First-principles data

ordered Mg0.5Cd0.5Se0.75Te0.25 [No. 8], neutral cadmium vacancy (V(Cd)) (next to 2 Se and 2 Te), cell size N_atoms = 32
functional: HSE06
average nearest-neighbor outward relaxation at the defect site: -0.397 Å
maximum host-atom displacement Δr_max: 0.792 Å